Calculated properties

| formula | symmetry | system | method | result |
|---|---|---|---|---|
| LiPb4GdTh6Cl36 | P-3 | - | r²SCAN+rVV10 | formation energy per atom -2.2 eV/atom |
| Fe$_{2}$NiAsTe$_{2}$ | P2$_{1}$/m, monoclinic | - | r²SCAN | formation energy per atom -0.1 eV/atom |
| NiHfTi12O28 | C2/m | (110) surface, on: anion | r²SCAN+U | E$_{ads}$(H) on an anion -2.44 eV |
| In$_{2}$YO$_{2}$ | P$\bar{3}$m1, trigonal | - | r²SCAN | formation energy per atom -2.1 eV/atom |